Calculated properties

- Al(111) on SrF2(110) (fluorite structure): r2SCAN+rVV10 interlayer distance at the interface 2.56 Å
- Fd-3m LaRu2(100) on Cmc21 Ca3Ti2O7(100): r2SCAN+rVV10 shortest nearest-neighbor distance across the interface 1.97 Å, interface dipole barrier 1.51 eV
- rhombohedral GaF3 (10-14) on a trigonal SiO2 (01-11) substrate, fit 2: r2SCAN+rVV10 work of separation per unit area 1.22 J m-2, shortest nearest-neighbor distance across the interface 1.59 Å, interface dipole barrier 1.62 eV
- P63/mmc BaAgSb(10-10) on Fm-3m SrS(100): r2SCAN+rVV10 with HSE06 band edges valence band offset of BaAgSb with respect to SrS 2.37 eV, conduction band offset of BaAgSb with respect to SrS -0.687 eV
- Ag (001) deposited on baddeleyite-structured HfO2 (111): r2SCAN+rVV10 interlayer distance at the interface 2.04 Å
- tetragonal Ba3In2O6 (001) on a cubic Ge (110) substrate, fit 2: r2SCAN+rVV10 work of separation per unit area 0.670 J m-2, shortest nearest-neighbor distance across the interface 1.92 Å, interface dipole barrier -2.47 eV
- cubic Sc3InN (110) on a mullite-type Bi2Al4O9 (010) substrate: r2SCAN+rVV10 (remark: this method failed a lab check: work of separation) work of separation per unit area 2.84 J m-2
- tetragonal PaAs2 (001) on a zinc-blende ZnTe (100) substrate: r2SCAN+rVV10 shortest nearest-neighbor distance across the interface 2.52 Å, interface dipole barrier -0.318 eV
- cubic Cs2PbCl6 (111)/cubic CaF2 (111) interface: r2SCAN+rVV10 with HSE06 band edges valence band offset of Cs2PbCl6 with respect to CaF2 1.52 eV, conduction band offset of Cs2PbCl6 with respect to CaF2 -5.55 eV
- Imma BaAg2(011) on Fm-3m TaN(100), fit 2: r2SCAN+rVV10 work of separation per unit area 1.11 J m-2, shortest nearest-neighbor distance across the interface 2.38 Å, work function of BaAg2 minus that of TaN -0.787 eV
- In0.8125Al0.1875As0.1875P0.8125/In0.875Ga0.125As0.8125P0.1875 heterojunction, strained to InP (001): HSE06+SOC conduction band offset of In0.875Ga0.125As0.8125P0.1875 with respect to In0.8125Al0.1875As0.1875P0.8125 -0.532 eV, valence band offset of In0.8125Al0.1875As0.1875P0.8125 with respect to In0.875Ga0.125As0.8125P0.1875 -0.436 eV, calculated energy gap of In0.8125Al0.1875As0.1875P0.8125 1.52 eV, calculated energy gap of In0.875Ga0.125As0.8125P0.1875 0.551 eV
- Hf0.8Ti0.2O2/4H-SiC insulator-semiconductor interface: r²SCAN (remark: a learned potential made the glass) density ρ of the insulating film 7.80 g cm⁻³, high-frequency dielectric constant of the insulator 4.19
- Fm-3m NbN(100) on I-42m Cu2CdSnTe4(001): r2SCAN+rVV10 shortest nearest-neighbor distance across the interface 1.97 Å, interface dipole barrier -1.26 eV
- monoclinic NbSb2 (20-1) on a rhombohedral Sb2Te3 (0001) substrate: r2SCAN+rVV10 (remark: this method failed a lab check: work of separation) work of separation per unit area 0.380 J m-2
- amorphous Y0.8Si0.2O1.6 on GaN: r2SCAN with hybrid band edges (remark: a learned potential made the glass) valence-band offset ΔEv (barrier for holes) 0.941 eV
- monoclinic Li3TaO4 (001)/orthorhombic La4O4Se3 (100) interface: r2SCAN+rVV10 with HSE06 band edges valence band offset of Li3TaO4 with respect to La4O4Se3 -2.48 eV, conduction band offset of Li3TaO4 with respect to La4O4Se3 1.45 eV